Computed values

At the r2SCAN+U+rVV10 level, C14H26MnO20S2 (space group P-1, triclinic) shows an effective mass of electrons at an angle of 13° to the crystallographic b axis of 2.5 m_0 and an electron effective mass m* along a direction tilted 13° from the reciprocal axis a* of 3.5 m_0.
At the DFT-r2SCAN level, Ca2CuAu3Al4 (space group P-4m2, tetragonal) shows a bare conduction-electron plasma energy Ep of 5.14 eV, a minimum unscreened ħω_p over polarizations of 3.03 eV, a position of the lowest plasmon resonance of 12.16 eV, a localized surface plasmon resonance quality factor −ε1/ε2 at 633 nm of 1.0, a solar absorptance αs (opaque) of 28 % and a fraction of daylight transmitted by a 10-nm-thick film of 34 %.
According to DFT-r2SCAN, Ba4EuPt3O12 (space group C2/m, monoclinic) has an average QTAIM charge of Ba of 1.62 e, an average QTAIM charge of Eu of 2.04 e, an average QTAIM charge of Pt of 1.57 e and an average QTAIM charge of O of -1.10 e.
At the DFT-r2SCAN level, Pa2MgIr2 (space group P4/mbm, tetragonal) shows an average volume of protactinium atoms by Bader partitioning of 21.3 Å3, an average volume of magnesium atoms by Bader partitioning of 9.2 Å3 and an average volume of iridium atoms by Bader partitioning of 26.8 Å3.